When Pd2GaTe3 (P-3m1) is calculated with r2SCAN+rVV10, the plasma frequency is 3.06 eV, the r.m.s. Fermi speed is 5.16 ×10⁵ m/s, the electrical resistivity times electron MFP is 29.7 ×10⁻¹⁶ Ω m², the plasma frequency along the direction where it is lowest is 2.81 eV, the largest intraband plasma frequency is 3.18 eV and the ρλ product along the best axis is 28.6 ×10⁻¹⁶ Ω m².
We ran r2SCAN meta-GGA on Au₃SiSr₃ (C2/m) and found that its plasma frequency is 2.68 eV, its r.m.s. Fermi speed is 4.32 ×10⁵ m/s, its electrical resistivity times electron MFP is 31.5 ×10⁻¹⁶ Ω m², its plasma frequency along the direction where it is lowest is 1.50 eV, its largest intraband plasma frequency is 3.27 eV and its ρλ product along the best axis is 22.2 ×10⁻¹⁶ Ω m².
We ran r2SCAN meta-GGA on B₂MnMo₂ (P4/mbm) and found that its plasma frequency is 3.23 eV, its r.m.s. Fermi speed is 3.63 ×10⁵ m/s, its electrical resistivity times electron MFP is 19.0 ×10⁻¹⁶ Ω m², its plasma frequency along the direction where it is lowest is 3.10 eV, its largest intraband plasma frequency is 3.30 eV and its ρλ product along the best axis is 17.9 ×10⁻¹⁶ Ω m².
We ran r2SCAN meta-GGA on Mg2Cu3Ge (P63/mmc) and found that its plasma frequency is 5.22 eV, its r.m.s. Fermi speed is 8.53 ×10⁵ m/s, its electrical resistivity times electron MFP is 15.7 ×10⁻¹⁶ Ω m², its plasma frequency along the direction where it is lowest is 4.45 eV, its largest intraband plasma frequency is 6.50 eV and its ρλ product along the best axis is 10.1 ×10⁻¹⁶ Ω m².
When LiPdSr (P4/nmm) is calculated with r2SCAN meta-GGA, the plasma frequency is 3.85 eV, the r.m.s. Fermi speed is 5.98 ×10⁵ m/s, the electrical resistivity times electron MFP is 20.7 ×10⁻¹⁶ Ω m², the plasma frequency along the direction where it is lowest is 3.82 eV, the largest intraband plasma frequency is 3.87 eV and the ρλ product along the best axis is 19.6 ×10⁻¹⁶ Ω m².
When AsNi₆Te₂ (I4mm) is calculated with r2SCAN meta-GGA, the plasma frequency is 4.02 eV, the r.m.s. Fermi speed is 3.95 ×10⁵ m/s, the electrical resistivity times electron MFP is 12.3 ×10⁻¹⁶ Ω m², the plasma frequency along the direction where it is lowest is 1.93 eV, the largest intraband plasma frequency is 4.73 eV and the ρλ product along the best axis is 8.93 ×10⁻¹⁶ Ω m².
When Ag₃Ca₃In₈ (Immm) is calculated with r2SCAN meta-GGA, the plasma frequency is 4.03 eV, the r.m.s. Fermi speed is 7.97 ×10⁵ m/s, the electrical resistivity times electron MFP is 25.1 ×10⁻¹⁶ Ω m², the plasma frequency along the direction where it is lowest is 3.48 eV, the largest intraband plasma frequency is 4.29 eV and the ρλ product along the best axis is 21.5 ×10⁻¹⁶ Ω m².
When As₄HfNi₃PdTiZr (Pm) is calculated with r2SCAN meta-GGA, the plasma frequency is 1.04 eV, the r.m.s. Fermi speed is 1.97 ×10⁵ m/s, the electrical resistivity times electron MFP is 98.5 ×10⁻¹⁶ Ω m², the plasma frequency along the direction where it is lowest is 0.80 eV, the largest intraband plasma frequency is 1.16 eV and the ρλ product along the best axis is 82.3 ×10⁻¹⁶ Ω m².